Computed values

Formula	Symmetry	Case	Theory	Result
(001)-oriented monoclinic Ti3CuAl2 surface	P2/m, no. 10	slab thickness = 20.4 Å	PBE	average distance from each atom to its closest neighbor 2.688 Å; film thickness measured between the outermost atomic centers 18.23 Å; minimum nearest-neighbour distance 2.618 Å
(100)-oriented orthorhombic In2SeS surface	Pmn2_1, no. 31	slab thickness = 4.1 Å	PBE	average distance from each atom to its closest neighbor 2.556 Å; film thickness measured between the outermost atomic centers 3.208 Å; minimum nearest-neighbour distance 2.488 Å
SnO	Pmn21	sheet, 3 layers	PBE+D3(BJ)	average distance from each atom to its closest neighbor 2.152 Å; thickness d from the bottommost to the topmost atom 14.16 Å; mean interlayer distance 5.744 Å
HfTiO4	C2/m	(001) surface, 21.7 Å film	PBEsol	average distance from each atom to its closest neighbor 1.941 Å; film thickness measured between the outermost atomic centers 20.28 Å; minimum nearest-neighbour distance 1.805 Å
(110)-oriented orthorhombic LaSO surface	Cmce, no. 64	slab thickness = 10.9 Å	PBE	average distance from each atom to its closest neighbor 2.231 Å; film thickness measured between the outermost atomic centers 9.951 Å; minimum nearest-neighbour distance 2.115 Å
(100)-oriented orthorhombic Mo2CSi surface	Pmn2_1, no. 31	slab thickness = 8.9 Å	r2SCAN	average distance from each atom to its closest neighbor 2.118 Å; film thickness measured between the outermost atomic centers 7.723 Å; minimum nearest-neighbour distance 1.910 Å
Fe2NiO3	-	(001) film, about 13 Å thick, with Co for the outermost Fe	PBE	average distance from each atom to its closest neighbor 2.079 Å; thickness d from the bottommost to the topmost atom 11.02 Å; nearest-neighbour separation between a substitutional atom and the host film 2.110 Å
zinc-blende AlAs	F-43m	(110) surface, 8.1 Å film	PBE	average distance from each atom to its closest neighbor 2.458 Å; film thickness measured between the outermost atomic centers 6.570 Å; minimum nearest-neighbour distance 2.448 Å